DFT results

At the r2SCAN0 level, braunite Mn7SiO12 shows a shear modulus of a randomly oriented polycrystal of 82.1 GPa, an E (polycrystalline average) of 217 GPa, a Poisson's ratio of a randomly oriented polycrystal of 0.323, a single-crystal elastic constant C11 of 307 GPa, a single-crystal elastic constant C12 of 144 GPa and a single-crystal elastic constant C13 of 147 GPa.
At the r2SCAN level, C15 ZrCr2 shows a shear modulus of a randomly oriented polycrystal of 49.4 GPa, an E (polycrystalline average) of 123 GPa and a Poisson's ratio of a randomly oriented polycrystal of 0.250.
At the B3LYP level, zinc telluride (ZnTe) shows a shear modulus of a randomly oriented polycrystal of 23.6 GPa, an E (polycrystalline average) of 59.5 GPa, a Poisson's ratio of a randomly oriented polycrystal of 0.259, a single-crystal elastic constant C11 of 62.6 GPa, a single-crystal elastic constant C12 of 30.6 GPa and a single-crystal elastic constant C13 of 30.6 GPa. When it is measured, the shear modulus is 23.5 GPa, the Young's modulus is 61.1 GPa, the Poisson's ratio is 0.3, the C11 is 72.2 GPa (cubic) and the C12 is 40.9 GPa (cubic).
According to r2SCAN+D3, pseudobrookite-type magnesium dititanate has a shear modulus of a randomly oriented polycrystal of 79.9 GPa, an E (polycrystalline average) of 209 GPa, a Poisson's ratio of a randomly oriented polycrystal of 0.308, a single-crystal elastic constant C11 of 339 GPa, a single-crystal elastic constant C12 of 162 GPa and a single-crystal elastic constant C13 of 114 GPa. Experimentally, it has a Young's modulus of 250 GPa (298 K).
According to LAK, rock-salt LaTe (Fm-3m) has a shear modulus of a randomly oriented polycrystal of 20.6 GPa, an E (polycrystalline average) of 54.5 GPa, a Poisson's ratio of a randomly oriented polycrystal of 0.326, a single-crystal elastic constant C11 of 127 GPa, a single-crystal elastic constant C12 of 14.8 GPa and a single-crystal elastic constant C13 of 14.8 GPa.
At the BLYP level, rocksalt europium sulfide shows a shear modulus of a randomly oriented polycrystal of 35.3 GPa, an E (polycrystalline average) of 84.0 GPa, a Poisson's ratio of a randomly oriented polycrystal of 0.191, a single-crystal elastic constant C11 of 110 GPa, a single-crystal elastic constant C12 of 12.8 GPa and a single-crystal elastic constant C13 of 12.8 GPa. In experiments on it, the C11 is 131 GPa (cubic, 77 K) and the C12 is 11 GPa (cubic, 77 K).
At the r2SCAN+D3 level, zinc oxide (ZnO) shows a shear modulus of a randomly oriented polycrystal of 40.8 GPa, an E (polycrystalline average) of 113 GPa, a Poisson's ratio of a randomly oriented polycrystal of 0.378, a single-crystal elastic constant C11 of 212 GPa, a single-crystal elastic constant C12 of 133 GPa and a single-crystal elastic constant C13 of 118 GPa. When ZnO (P63mc) is measured, the shear modulus is 47 GPa, the Young's modulus is 122 GPa (hexagonal, polycrystal, 293 K), the Poisson's ratio is 0.357 (wurtzite, single crystal, 293 K, Hill average from single-crystal constants, ultrasonic pulse), the C11 is 210 GPa (single crystal), the C12 is 121.1 GPa (zincite, single crystal, 298 K) and the C13 is 105 GPa (wurtzite).
At the PBE0 level, pyrite FeS2 (Pa-3) shows a shear modulus of a randomly oriented polycrystal of 140 GPa, an E (polycrystalline average) of 310 GPa, a Poisson's ratio of a randomly oriented polycrystal of 0.110, a single-crystal elastic constant C11 of 367 GPa, a single-crystal elastic constant C12 of 14.9 GPa and a single-crystal elastic constant C13 of 14.9 GPa. In experiments on it, the shear modulus is 125.7 GPa (pyrite, 298 K, Voigt-Reuss-Hill average), the Young's modulus is 286.8 GPa (pyrite, 298 K, average value), the Poisson's ratio is 0.15 (pyrite), the C11 is 381.8 GPa (pyrite, single crystal, 298 K) and the C12 is 31 GPa (pyrite, single crystal, 298 K).